r2SCAN+rVV10 on rescaled r2SCAN geometries run on TiSi [Pnma, no. 62], B at an interstitial site (B_i), B2H6 and H2 partial pressures of 1 bar each, compound formation neglected (remark: not checked against measurements; beyond the dilute limit, so only a formal value) finished: log10 of the boron solubility (atoms per host atom) at 800 °C = -0.9
RPBE on rescaled r2SCAN geometries run on Ni3Si [Pm-3m, no. 221], B at an interstitial site (B_i), B2H6 and H2 partial pressures of 1 bar each, compound formation neglected (remark: not checked against measurements) finished: log10 of the boron solubility (atoms per host atom) at 100 °C = -5.8
PBEsol on rescaled r2SCAN geometries run on CuAl2 [I4/mcm, no. 140], B at an interstitial site (B_i), B2H6 and H2 partial pressures of 1 bar each, compound formation neglected (remark: not checked against measurements; beyond the dilute limit, so only a formal value) finished: log10 of the boron solubility (atoms per host atom) at 800 °C = 0.8
RPBE on rescaled r2SCAN geometries run on Pt [Fm-3m, no. 225], B at an interstitial site (B_i), B2H6 and H2 partial pressures of 1 bar each, compound formation neglected (remark: the same calculation in r2SCAN missed its lab check on heats of solution; run without spin, though r2SCAN would give the crystal moments; beyond the dilute limit, so only a formal value) finished: log10 of the boron solubility (atoms per host atom) at 100 °C = 11.5, log10 of the boron solubility (atoms per host atom) at 400 °C = 8.7, log10 of the boron solubility (atoms per host atom) at 800 °C = 7.5
r2SCAN+rVV10 on rescaled r2SCAN geometries run on Al [Fm-3m, no. 225], B at an interstitial site (B_i), B2H6 and H2 partial pressures of 1 bar each, compound formation neglected (remark: the same calculation in r2SCAN missed its lab check on heats of solution) finished: log10 of the boron solubility (atoms per host atom) at 100 °C = -13.3, log10 of the boron solubility (atoms per host atom) at 400 °C = -5.1
PBEsol on rescaled r2SCAN geometries run on CoAl [Pm-3m, no. 221], B at an interstitial site (B_i), B2H6 and H2 partial pressures of 1 bar each, compound formation neglected (remark: not checked against measurements; run without spin, though r2SCAN would give the crystal moments) finished: log10 of the boron solubility (atoms per host atom) at 100 °C = -36.7, log10 of the boron solubility (atoms per host atom) at 400 °C = -18.1, log10 of the boron solubility (atoms per host atom) at 800 °C = -9.4
r2SCAN+rVV10 on rescaled r2SCAN geometries run on NiAl [Pm-3m], interstitial B, under 1 bar each of B2H6 and H2, if no compound forms (remark: not checked against measurements) finished: log10 of the boron solubility (atoms per host atom) at 100 °C = -32.8, log10 of the boron solubility (atoms per host atom) at 400 °C = -15.8, log10 of the boron solubility (atoms per host atom) at 800 °C = -7.9
r2SCAN+rVV10 on rescaled r2SCAN geometries run on Ru [P6_3/mmc, no. 194], bound vacancy–boron pair, exposed to B2H6 and H2 at 1 bar each, equilibrium vacancy population, compound formation suppressed (remark: not checked against measurements) finished: log10 of the boron solubility (atoms per host atom) at 100 °C = -18.4, log10 of the boron solubility (atoms per host atom) at 400 °C = -7.2
PBEsol on rescaled RPBE geometries run on Co [P6_3/mmc, no. 194], B at an interstitial site (B_i), ferromagnetic, B2H6 and H2 partial pressures of 1 bar each, assuming no compound formation (remark: the same calculation in RPBE missed its lab check on heats of solution; beyond the dilute limit, so only a formal value) finished: log10 of the boron solubility (atoms per host atom) at 100 °C = -1.8, log10 of the boron solubility (atoms per host atom) at 400 °C = 1.2, log10 of the boron solubility (atoms per host atom) at 800 °C = 2.7
r2SCAN+rVV10 on rescaled r2SCAN geometries run on W [Im-3m, no. 229], B at an interstitial site (B_i), B2H6 and H2 partial pressures of 1 bar each, compound formation neglected (remark: the same calculation in r2SCAN missed its lab check on heats of solution) finished: log10 of the boron solubility (atoms per host atom) at 100 °C = -23.5, log10 of the boron solubility (atoms per host atom) at 400 °C = -10.6, log10 of the boron solubility (atoms per host atom) at 800 °C = -4.5
RPBE on rescaled r2SCAN geometries run on Rh [Fm-3m, no. 225], B at an interstitial site (B_i), B2H6 and H2 partial pressures of 1 bar each, compound formation neglected (remark: the same calculation in r2SCAN missed its lab check on heats of solution; beyond the dilute limit, so only a formal value) finished: log10 of the boron solubility (atoms per host atom) at 100 °C = 10.3, log10 of the boron solubility (atoms per host atom) at 400 °C = 8.0, log10 of the boron solubility (atoms per host atom) at 800 °C = 7.0